Simulation summary

Task: estimate the LDA (VWN) result for NaLi2Ga3S3Se3 (P31m) (remark: doubtful: it includes the strain energy of another functional's geometry).
Answer: enthalpy of mixing ΔH_mix from the P3m1 end members LiGaSSe and NaGaSSe 12.88 meV atom⁻¹